{"formula": "one Au atom on free-standing monolayer 1H-WS2 with two neighbouring empty S columns", "xc": "RPBE on r2SCAN+rVV10 geometries", "remark": "the same calculation in r2SCAN+rVV10 missed its lab check", "energy at the top of the pass-through barrier, relative to the atom far from the sheet [eV]": 1.42, "energy of the penetration transition state referenced to the adatom on the pristine sheet [eV]": 1.67}
{"formula": "gas-phase reaction BI → B + I", "xc": "a collision-limit estimate on CCSD(T)//PBE0-D3(BJ)", "remark": "not checked against measurements", "log10 of the upper limit to the high-pressure-limit rate constant (s⁻¹) at 200 °C": -20.7, "log10 of the upper limit to the high-pressure-limit rate constant (s⁻¹) at 300 °C": -14.4, "log10 of the upper limit to the high-pressure-limit rate constant (s⁻¹) at 400 °C": -10.0}
{"formula": "amorphous SiO₂ surface with an OH density of 4.1 nm⁻²", "case": "trimethylaluminium adsorbed on a full inhibitor layer of (dimethylamino)trimethylsilane (bound by SiMe3(NMe2) + H* → SiC3H9* + C2H7N; 2.8 per nm²), supercell area 1.45 nm², p_gas = 10 Pa", "xc": "transition-state theory on optB88-vdW//r2SCAN+rVV10", "remark": "not checked against measurements; one patch of a glass that a learned potential made; the slab has a lower form; with estimated vibrations", "log10(θ) at adsorption-desorption equilibrium for the intact molecule, 250 °C, reactions ignored": -6.0}
{"formula": "O interstitial defect in amorphous InGaZnO₄, cooling rate = 270 K/ps", "case": "at a site where it rests at charge 0 as a peroxide ion, with O bonded to Ga at 1.90 Å, Ga at 2.04 Å, and O bonded to In at 2.31 Å, Zn at 2.31 Å, In at 2.63 Å", "xc": "HISS", "remark": "a learned potential made the glass; not checked against measurements, and a related check on crystals missed; one site in one model", "(0/−2) defect level below the bottom of the conduction band [eV]": 1.35, "(0/−2) defect level above the top of the valence band [eV]": 2.01}
{"formula": "TiN(111), with a full layer of O in the places of the next N, and H on one O in three", "case": "butanethiol adsorbed, 0.93 nm² cell, gas at 10 Pa", "xc": "transition-state theory on r2SCAN+rVV10", "remark": "not checked against measurements", "log10(θ) at adsorption-desorption equilibrium for the intact molecule, 250 °C, reactions ignored": -5.9}
{"formula": "O on N's site in a stack of monoclinic HfO2(010) between TiN(001) electrodes with 3.7 more O per nm²", "case": "depth in electrode 4.2 Å (from interface 1), coordination 6 Ti, sheet density 9.4×10¹³ cm⁻²", "xc": "HSE06", "remark": "one site in one model; only its sign was checked against measurements", "electron barrier shift (positive for an increase in effective work function) [eV]": 0.05}
{"formula": "HBr adsorbed on clean Si(100)-p(2×2) with tilted dimers, 5.1 molecules nm⁻²", "case": "surface unit cell of 1.18 nm²", "xc": "rev-vdW-DF2//r2SCAN+rVV10", "remark": "a rebuilt layer, which a real surface needn't reach; r2SCAN+rVV10 missed its lab check on level shifts", "ΔV_vac relative to the unmodified surface, referenced to the bulk-like potential in the slab interior [eV]": 0.33}
{"formula": "the second intermediate in the aqueous cleavage of the Si-N bond of Si(NH2)2F-NHSiH3 (a cluster model of silicon nitride) by HF2⁻ with NH4⁺", "case": "3 further explicit waters, etchant at 1 mol/L, its parts already together, associative path; at this point: adduct", "xc": "B3LYP-D4/C-PCM", "Si–N distance to the leaving group [Å]": 1.703}
{"formula": "gallium zinc oxide (amorphous, 1 Ga per 1 Zn)", "case": "Ga atom (bonded to 4 O; 2.93 Å from the defect) at interstitial H (charge -1; as H on metal; nearest metals Zn at 1.6 Å, Ga at 2.2 Å, Ga at 2.4 Å, Ga at 2.9 Å and Ga at 3.0 Å)", "xc": "HSE06 on r2SCAN geometries", "remark": "such values missed their lab check; a learned potential made the glass; usually not the lowest form at this charge", "quadrupole interaction constant C_Q of the ⁷¹Ga nucleus [MHz]": 14.6}
{"formula": "indium zinc oxide (amorphous, 5 In per 1 Zn)", "case": "In atom (bonded to 5 O; to 6 O without the defect; 2.32 Å from the defect) at an O vacancy (charge +2; the missing O was bonded to 4 In; nearest metals In at 2.1 Å, In at 2.2 Å, In at 2.3 Å, In at 2.3 Å and In at 3.4 Å)", "xc": "HSE06 on r2SCAN geometries", "remark": "such values missed their lab check, which had only other elements; a learned potential made the glass; includes a lasting rearrangement of the glass", "quadrupole coupling constant C_Q of ¹¹⁵In [MHz]": -237}
{"formula": "wurtzite GaN with Sc on 33.3% of the cation sites, with the dopants confined to every second basal plane", "case": "stress-free, Ga32Sc16N48 cell", "xc": "PBEsol", "a [Å]": 3.294, "lattice constant c [Å]": 5.231}
{"formula": "the aqueous equilibrium [Cd(NO3)(H2O)5]⁺ + NO3⁻ ⇌ [Cd(NO3)2(H2O)4] + H2O", "case": "ligand, in any protonation state: nitrate", "xc": "DLPNO-CCSD(T)/CBS//B3LYP-D4 plus ωB97M-V/SMD solvation with no outer waters", "remark": "the same calculation in ωB97M-V/SMD missed its lab check; the method's mean absolute error on like measurements is 9.5 log units", "binding constant expressed as log10 K at 25 °C": 1.3}